Computed values

formula & symmetry & system & functional & remark & result \\
\hline
Na5BrI4 & I4/mmm, tetragonal & - & HSE06 & - & theoretical band-gap energy 4.69 eV \\
Hg4ZnSe2Te3 & R3m, rhombohedral & biaxially strained by -3% in the (11-20) plane, cell otherwise fixed & GAM & - & lowest ω_opt(Γ) (< 0 if imaginary) 14.80 cm-1 \\
ScAsSe3 & P21/m & - & PET-OMat-S (machine-learned potential) & - & ΔHf -0.88 eV atom⁻¹ \\
ZrTiMoN3 & P312, trigonal & - & PBEsol & - & lowest ω_opt(Γ) (< 0 if imaginary) 158.0 cm-1; phonon resistivity ρph perpendicular to c at T = 300 K 38.11 μΩ·cm; ρph(300 K) along c 51.20 μΩ·cm; e-ph coupling constant 0.406; electron MFP at 300 K 4.294 nm \\
K2Ba2BiSb & P-4m2, tetragonal & - & r²SCAN+D3(BJ)-ATM & - & low-frequency dielectric constant 9.0 \\
VIr & I41/amd & on the lattice of TaIr & PBEsol & - & ρ0λ within the basal plane 9.474 10⁻¹⁶ Ω m²; c-axis resistivity scaling figure of merit (ρ0λ) 8.010 10⁻¹⁶ Ω m² \\
TaZnGaAl & I-4m2, tetragonal & - & HSE06 & - & V/N 15.6 Å³/atom \\
TiAu2 & I4/mmm, tetragonal & - & PBEsol+DMFT & - & largest screened d-shell local moment in the paramagnetic phase 0.406 Bohr magnetons; largest instantaneous d-shell moment m_inst 1.685 Bohr magnetons; mass enhancement m*/m 1.470 \\
ScAsO4 & I41/a, tetragonal & - & r2SCAN & without LO-TO splitting & highest Γ-point phonon frequency 817 cm-1 \\
MgScCuPt & P4mm, tetragonal & - & r2SCAN & - & electrical resistivity at 300 K 14.6 μΩ·cm \\
CsKBe2Br6 & Cm, monoclinic & +0.75% (100) biaxial strain & r2SCAN & - & energy difference ΔE with respect to the unstrained lattice 0.411 meV per atom; average of the two in-plane principal stresses (tension taken as positive) 0.263 GPa \\
Sc2MoC2 & C2/c, monoclinic & - & r2SCAN & - & electrical resistivity at 300 K 41.0 μΩ·cm \\